Simulation summary

tetragonal PdSi3P4 in I-42m, neutral V_P, 32 atoms/cell by r2SCAN → mean outward shift of the defect site's first shell of neighbours -0.537 Å, largest shift of a host atom 1.602 Å
trigonal Ga5AlN2As4 in P3m1, neutral V_As (site 3 of 4), 48 atoms/cell by PBEsol → mean outward shift of the defect site's first shell of neighbours -0.426 Å, largest shift of a host atom 0.847 Å